DFT results

compound, space group, system, method, result
tungsten(V) oxytribromide, #71, -, HSE06, computed VBM–CBM gap 1.29 eV
SnSeS, #10, -, r2SCAN+rVV10 with independent particles and r2SCAN+rVV10's gap, ion-clamped dielectric constant within the independent-particle approximation (IPA) 8.76; variation of the optical absorption onset with polarisation 0.25 eV
Pd7Be, R3, -, GGA-PBEsol, net magnetization 0.00 μB per atom
Ti2GaH, #140, -, r2SCAN+rVV10, formation enthalpy -0.58 eV per atom
SiPCl, Pnnm, -, HSE06, computed VBM–CBM gap 3.21 eV
HfTeI, #2, -, r2SCAN+rVV10, net magnetization 0.00 μB per atom
SrZn2P2, #164, -, r²SCAN, calculated density 4.55 g/cm³; energy relative to the most stable decomposition products -98 meV per atom; atomisation energy per atom 3.14 eV per atom
Sc2NCl2, P-3m1, -, r2SCAN+rVV10, "energy width ΔE of the transparent range above the lowest plasmon resonance 0.43 eV; energy width of the hyperbolic regime 1.33 eV; chroma C* 14; lightness L* 46; colour coordinate a* 3; b* color value (+ yellow, − blue) -13"
BaBeAlI7, #1, -, r2SCAN+rVV10, net magnetization 0.00 μB per atom
CsPbCl2F, #123, -, r²SCAN, computed min. direct gap 2.69 eV
LiY2Si2, #127, -, GGA-PBEsol, net magnetization 0.00 μB per atom
Li5Al6F4, P-3m1, -, "r2SCAN+rVV10, from the Fermi surface", mean free-carrier plasma frequency ωpl 6.06 eV
Sr2Tl2N, #59, -, rev-vdW-DF2, volume 26.4 Å³/atom
ZrHCl, #166, -, linear response in r2SCAN, electron-phonon interaction constant λ 0.64
BaAg2Sn3, P6/mmm, -, "a learned potential, on a structure that the potential relaxed and DFT didn't", "mean atomic volume of the structure optimised with a machine-learned potential and not with DFT 26.00 Å³/atom; MLIP formation energy (MLIP-relaxed structure, no DFT relaxation) -0.312 eV per atom; machine-learned force field energy above the hull of competing phases (MLFF-optimised geometry, not optimised by DFT) 75 meV per atom"
Pd2Ga, #62, -, LDA, computed VBM–CBM gap 0.00 eV
Sc4O4(OH)3F, Cm, start: HSE06, G₀W₀@HSE06, "smallest direct quasiparticle gap from G0W0 on top of HSE06, including SOC 8.06 eV; excess of the smallest direct quasiparticle bandgap over the fundamental one in one-shot GW from HSE06, with spin–orbit interaction 0.28 eV"
Sr3Ge2C6H3, #160, -, GGA-PBEsol, volume 14.6 Å³/atom
InGa2P4H3, Cmc21, -, HSE06, computed min. direct gap 2.26 eV; calculated density 3.43 g/cm³; energy relative to the most stable decomposition products 77 meV per atom
YMgPt2, #225, -, r²SCAN, volume 18.7 Å³/atom
Pt2CuIn, I4/mmm, -, r²SCAN, "phonon-limited resistivity at 300 K along the most conductive direction (r2SCAN) 2.70 μΩ-cm; resistivity anisotropy ρ_max/ρ_min (r2SCAN) 1.67; phonon contribution to the resistivity at 77 K (Ziman formula, r2SCAN meta-GGA) 0.73 μΩ-cm; temperature coefficient of the phonon-limited resistivity at 300 K in r2SCAN 0.347 % per K; electron momentum relaxation time at 300 K (Drude model) 26.5 fs; plasma energy ħω_p (r2SCAN) 7.08 eV"
RbH, Cmcm, -, HSE06, net magnetization 0.00 μB per atom
YbZnAlH, #129, -, GGA-PBE, calculated density 7.08 g/cm³; energy relative to the most stable decomposition products 32 meV per atom; atomisation energy per atom 2.52 eV per atom; density of states at the Fermi level 0.57 per eV per atom
tungsten aluminium boride, #63, -, r²SCAN, −Re(ε)/Im(ε) at a wavelength of 633 nm 0.00; reflectance at 633 nm 38 %; ΔR between polarizations at 633 nm 16 points; second-highest principal plasma energy divided by the highest 0.76